Computed values

r²SCAN run on LaMgIrIn3 [#51], 193Ir Mössbauer spectrum finished: Ir IS vs. Ir metal = -0.02 mm/s
HSE06 run on RbCoH4 [#12] finished: calculated min. direct gap = 2.19 eV, calculated band gap in the presence of spin-orbit coupling = 2.19 eV
r2SCAN+rVV10 run on GeSCl [Cm] finished: centre of gravity of the occupied Cl 3p states with respect to the top of the valence band = -2.72 eV
r2SCAN+rVV10 run on BaTeSe3 [#14] finished: calculated electronic band gap = 0.0 eV
r2SCAN+rVV10 run on Rb2GaAs2 [#14] finished: n(Rb 4p) per atom summed over filled states = 6.0, centre of gravity of the occupied Rb 4p states with respect to the top of the valence band = -11.90 eV, n(Ga 4s) per atom summed over filled states = 1.1, centre of gravity of the occupied Ga 4s states with respect to the top of the valence band = -6.72 eV, n(Ga 4p) per atom summed over filled states = 2.0, n(As 4s) per atom summed over filled states = 1.6
r²SCAN run on La2FeAl3 [#194] finished: nearest-neighbour Fe–Al distance = 2.74 Å, nearest-neighbour La–Al distance = 3.28 Å
r²SCAN run on La4Ga2O9 [P21/c] finished: CBM effective mass = 0.57 m_e
r²SCAN run on MnCr2GeS6 [#146] finished: band gap pressure coefficient = 5.7 meV/GPa, calculated volume deformation potential of the band gap a_V = -0.52 eV, calculated derivative of the smallest direct gap with respect to ln V = 0.98 eV, d(log moment)/d(log volume) = 0.50, B = 91.7 GPa
r2SCAN+rVV10 run on TeSeF [#2] finished: optical absorption per unit volume of a small spherical particle in water between 400 and 700 nm = 14 μm²/μm³, optical absorption per unit volume of a small spherical particle in water between 700 and 1350 nm = 3.0 μm²/μm³
r²SCAN run on CaRuAl4 [Pmma] finished: ΔE_f = -0.5 eV/atom
r²SCAN run on Ta3Nb4Au2 [C2/m] finished: spectral extent of optical hyperbolicity = 0.00 eV, mean ε2 over 800–2500 nm (interband only, no Drude term) = 63
r2SCAN+rVV10 run on Ag5BiTe6 [#12] finished: density of states at the Fermi level = 0.53 per eV per atom